First-principles data

orthorhombic Be1 La2 O4 [Pnma, orthorhombic] by a learned potential, harmonic, on a structure that the potential relaxed and DFT didn't => lowest optical phonon at Γ (negative if imaginary) by a learned potential -72 cm⁻¹, highest phonon at Γ without the LO shift by a learned potential 853 cm⁻¹, lowest phonon among the waves that double the cell (negative if imaginary) by a learned potential -30 cm⁻¹, most imaginary phonon (negative, or 0 if there is none) by a learned potential -72 cm⁻¹, top of the phonon spectrum by a learned potential 891 cm⁻¹
monoclinic Be4 I16 K1 Na7 [Pm, monoclinic] by r²SCAN => formation energy -1.1 eV/atom
monoclinic H1 Hf2 Nb1 S6 [Cm, monoclinic] by HSE => calculated least direct gap 1.02 eV
TiGe2O6 [C2] by r²SCAN => volume 15 Å³/atom
trigonal Bi1 Cs1 O8 S2 [P-3, trigonal] by r2SCAN+rVV10 => formation energy -1.7 eV/atom
tetragonal H2 Mg1 Pd2 [I4/mmm, tetragonal] by r²SCAN => formation energy -0.3 eV/atom
rhombohedral Ga1 In1 S2 [R3m, rhombohedral] by r2SCAN+rVV10 => hole mass in the heaviest direction 2.49 mₑ, holes' distance to the next band at their edge 1.05 eV, electrons' least distance to the next band, among the states near their edge 1.82 eV, holes' least distance to the next band, among the states near their edge 0.95 eV, mean electron mass within the layers 0.20 mₑ
cubic C1 Ga2 Ni6 [Fm-3m, cubic] by r²SCAN => formation energy -0.2 eV/atom
orthorhombic SiCH2Br2 [C2221, orthorhombic] by r2SCAN+rVV10 => highest vibration at Γ, without the longitudinal shift 3073 cm⁻¹, strongest Raman line between 120 and 400 cm⁻¹ 176 cm⁻¹, scattering efficiency of the strongest Raman line between 120 and 400 cm⁻¹ 110.6 10⁻⁹ per cm and steradian, scattering efficiency of all the Raman lines between 120 and 400 cm⁻¹, longitudinal ones aside 140.4 10⁻⁹ per cm and steradian, share of the strongest Raman line between 120 and 400 cm⁻¹ in the spectrum's area 15 %
rhombohedral Al2 As2 K2 O7 [R-3m, rhombohedral] by r2SCAN+rVV10 => volume 16 Å³/atom
hexagonal Si1 Th1 Zn1 [P63/mmc, hexagonal] by r²SCAN => density 8.59 g/cm³, energy above competing phases -90 meV/atom, cohesive energy 4.71 eV/atom, states at Fermi level 0.21 per eV per atom
monoclinic As1 O4 P1 [P21, monoclinic] by r²SCAN => electronic permittivity 3.30, lowest optical vibration at Γ 66 cm⁻¹, highest vibration at Γ, with the longitudinal shift 1239 cm⁻¹
triclinic KHCO3 (potassium acid carbonate) [P1, triclinic] by r²SCAN => largest coupling of a longitudinal thickness vibration 17.1 %, largest longitudinal piezoelectric strain coefficient 18.6 pC/N, largest longitudinal piezoelectric stress coefficient 0.95 C/m², largest longitudinal piezoelectric voltage coefficient 322.3 mV m/N, hydrostatic piezoelectric coefficient 10.2 pC/N, largest piezoelectric shear coefficient 32.3 pC/N
monoclinic Nb9 O25 P1 [C2, monoclinic] by r2SCANh => calculated band gap 3.6 eV
trigonal F9 Ge3 Rb2 Tl1 [P3c1, trigonal] by r²SCAN => volume 20 Å³/atom
monoclinic Cd2 O6 Rb2 Te1 [C2/m, monoclinic] by r²SCAN => electronic permittivity by r2SCAN 3.28